Measurements on unstrained Ga1 In1 O3 (β-Ga2O3 type, C2/m) find a band gap of 3.3 eV (approximate). At the DFT (PBE) level, Ga1 In1 O3 [R-3] (under biaxial strain of -1% in the (0001) plane) shows a computed bandgap of 1.6 eV. According to PBE+U, Cu2CoNiO4 [C2/c] has a computed band gap on the k-point mesh, which may exceed the true gap (0 if below 0.1 eV) of 0.35 eV. At the rigid-ion Morse (force field) level, cubic pyrochlore Sc2Ge2O7 (under biaxial strain of -1.6% in the (111) plane) shows an energy difference ΔE with respect to the unstrained lattice of 4.785 meV atom⁻¹ and a mean in-plane stress σ∥ (positive = tensile) of -4.862 GPa. According to vdW-DF-cx, Fe1 La2 Na1 O6 [R-3] has a max. atomic spin moment ms of 2.283 μB.